Calculated properties

crystal	functional	remark	length of the newly formed Nb–Si bond in the first product [Å]	Mayer bond order (MBO) of the newly formed Nb–Si bond in the first product	Hirshfeld charge of Nb in the first product [e]
gas-phase silylation reaction NbBr5 + SiHCl3 → Nb(SiCl3)Br4 + HBr	ωB97X-D3(BJ)	an atom bridges the metal and another atom in the product	2.57	0.92	0.51